| compound | space group | functional | volume per atom [Å^3/atom] |
|---|---|---|---|
| Cr2ORbSe2 | P4/mmm | r2SCAN+rVV10 | 20.0 |